With r2SCAN, we obtain for a Zn atom (bonded to 4 O at 1.95 to 2.01 Å) in amorphous In-Zn oxide (In:Zn = 1:1) (defect-free, quenched sample 4) (remark: such values missed their lab check; a learned potential made the glass) a zinc-67 quadrupolar coupling C_Q of 25.1 MHz and an asymmetry parameter η of the electric field gradient tensor of 0.03.
With transition-state theory with Eckart tunneling on ωB97M-V//ωB97X-D3(BJ), we obtain for the gas-phase ligand exchange Si(CH3)3(N(CH3)2) + BH3 → SiH(CH3)3 + BH2N(CH3)2 (remark: not checked against measurements; overstated, as the saddle lies below the reactants) a log10 k at 100 °C (high-pressure limit, k in cm³ molecule⁻¹ s⁻¹) of -10.7, a log10 k at 200 °C (high-pressure limit, k in cm³ molecule⁻¹ s⁻¹) of -11.5, a log10 k at 300 °C (high-pressure limit, k in cm³ molecule⁻¹ s⁻¹) of -12.1 and a log10 k at 400 °C (high-pressure limit, k in cm³ molecule⁻¹ s⁻¹) of -12.4.
With rev-vdW-DF2, we obtain for IrF6 adsorbed on Ir(111) precovered with 11.6 Al per nm² (1.03 nm² cell) (remark: the surface itself rearranges; an adsorbed state may be short-lived; it may split as it lands; the search may have missed a lower arrangement of the layer) a net Bader charge of the adsorbate of -2.70 e, a change in surface work function after adsorption of 1.61 eV and a highest harmonic wavenumber of the adsorbate of 621 cm-1.
Calculations on the reaction O-H* + Mo(NtBu)2(NMe2)2 → O-Mo(NtBu)2(NMe2)* + HNMe2 (Mo(NtBu)2(NMe2)2 = bis(tert-butylimido)bis(dimethylamido)molybdenum) on a-WO3 with 4.1 OH/nm² (W native oxide model) (1.46 nm² periodic slab model) with rev-vdW-DF2//r2SCAN+rVV10 (remark: not checked against measurements; a structure isn't fully relaxed; one patch of a glass that a learned potential made; other bonds change too; the product isn't quite the equation's) yield a reaction energy from the separated reactants to the adsorbed products of -2.81 eV.
With RPBE ΔSCF on r2SCAN+rVV10 geometries, we obtain for a Ta atom (bonded to 5 F, and to Ni of the surface) of intact adsorbed TaF5 on bare NiAl(110) (coverage 1.08 per nm²) (remark: its lab check passed, but had no case like this; its calibration, in a metal, may not carry over; less sure for a transition metal in a compound) a Ta 4f7/2 BE (vs. EF, one-point calibration to experiment) of 25.54 eV.
With r2SCAN, we obtain for an O atom (bonded to 4 Zn; 3.54 Å from the defect) at an O vacancy holding one H (charge +1; as H on metal; the missing O was bonded to 1 In and 3 Zn; nearest metals In at 1.9 Å, Zn at 2.0 Å, Zn at 2.0 Å, Zn at 2.3 Å and Zn at 3.4 Å) in amorphous indium zinc oxide with an atomic In:Zn ratio of 1:3 (remark: such values missed their lab check; a learned potential made the glass; includes a lasting rearrangement of the glass; the sign means little, as η is near 1) an electric quadrupole coupling constant C_Q of the O-17 nucleus of 3.34 MHz and an asymmetry parameter η of the electric field gradient tensor of 0.94.
With RPBE on rescaled rev-vdW-DF2 geometries, we obtain for Al in place of one Ta atom 1.3 Å below the Al-terminated Al3Ta(110) surface (remark: the same calculation in rev-vdW-DF2 missed its lab check on pure metals) a substitutional energy of Al at the Ta site (μ_Al and μ_Ta from the pure solids) of 1.41 eV and a ΔE_seg (this site minus the equivalent site at 4.0 Å depth) of -0.46 eV.
Calculations on the hcp Ru (11-21)[1-100] symmetrical tilt grain boundary containing Si (on Ru sites, solute coverage 4.77 atoms/nm²) with r2SCAN (remark: the solute changed the boundary's structure) yield a shortest Si–Ru interatomic distance of 2.35 Å, a Bader-analysis charge state of the silicon solute (negative = electrons gained) of 0.65 e and an expansion normal to the boundary relative to the clean boundary of -0.08 Å.